Task: estimate the CCSD(T) at the basis limit result for the insertion of CCl(NH2) into H3Si-SiH3.
Answer: insertion activation energy ΔE‡ 40.31 kJ/mol, ΔE_r -199.98 kJ/mol and singlet-triplet energy gap ΔE_ST of the attacker 182.76 kJ/mol

Task: estimate the CCSD(T) at the basis limit result for the formation of H₃Si–GeH(OH)–SiH₃ from GeH(OH) and H₃Si–SiH₃ by insertion.
Answer: insertion activation energy ΔE‡ 53.44 kJ/mol and ΔE_r -108.08 kJ/mol

Q: What does CCSD(T) (PySCF, basis: cc-pV(T+d)Z) give for the insertion of AlF into H3Si-NH2?
A: The insertion activation energy ΔE‡ is 70.88 kJ/mol.

Q: What does ωB97M-V (PySCF) give for the formation of H₃Si–AlBr–SnH₃ from AlBr and H₃Si–SnH₃ by insertion?
A: The insertion activation energy ΔE‡ is 98.14 kJ/mol.

Task: estimate the ωB97M-V (PySCF) result for the formation of H₃Si–BF–GeH₃ from BF and H₃Si–GeH₃ by insertion.
Answer: insertion activation energy ΔE‡ 104.60 kJ/mol

Q: What does CCSD(T) at the basis limit give for the insertion of GaCl into H3C-SiH3?
A: The insertion activation energy ΔE‡ is 218.02 kJ/mol, the ΔE_r is 0.92 kJ/mol and the singlet-triplet energy gap ΔE_ST of the attacker is 354.45 kJ/mol.

Q: What does MP2 (Psi4, basis: jun-cc-pV(Q+d)Z) give for the formation of H₃Si–AlCl–OH from AlCl and H₃Si–OH by insertion?
A: The insertion activation energy ΔE‡ is 38.77 kJ/mol.

Q: What does CCSD(T) (PySCF, basis: cc-pV(T+d)Z) give for the BCl + H₃Si–Cl insertion reaction?
A: The insertion activation energy ΔE‡ is 36.34 kJ/mol.

Q: What does ωB97M-V (PySCF) give for the insertion of BF into H3CH2Si-OH?
A: The insertion activation energy ΔE‡ is 24.48 kJ/mol.

Q: What does MP2 (Psi4, basis: jun-cc-pV(Q+d)Z) give for the formation of H₃Si–BCl–SiH₂Cl from BCl and H₃Si–SiH₂Cl by insertion?
A: The insertion activation energy ΔE‡ is 9.73 kJ/mol.

Q: What does CCSD(T) (PySCF, basis: cc-pV(T+d)Z) give for the insertion of Al(SiH3) into H3Si-SiH3?
A: The insertion activation energy ΔE‡ is 43.61 kJ/mol.

Q: What does CCSD(T) at the basis limit give for the formation of H₃Si–SiHBr–SiH₃ from SiHBr and H₃Si–SiH₃ by insertion?
A: The insertion activation energy ΔE‡ is 21.65 kJ/mol, the ΔE_r is -189.07 kJ/mol and the singlet-triplet energy gap ΔE_ST of the attacker is 141.75 kJ/mol.

Q: What does CCSD(T) at the basis limit give for the formation of H₃Si–SiF(OH)–GeH₃ from SiF(OH) and H₃Si–GeH₃ by insertion?
A: The insertion activation energy ΔE‡ is 113.58 kJ/mol, the ΔE_r is -111.60 kJ/mol and the singlet-triplet energy gap ΔE_ST of the attacker is 298.30 kJ/mol.

Task: estimate the CCSD(T) at the basis limit result for the CF₂ + H₃Si–Br insertion reaction.
Answer: insertion activation energy ΔE‡ 43.06 kJ/mol and ΔE_r -91.76 kJ/mol